DFT-r2SCAN predicts that MnPd₁₄Ga [P4/mmm] has a magnitude of CQ(Ga) of 4.50 MHz and a maximum gallium nuclear quadrupole resonance (NQR) frequency of 2.25 MHz.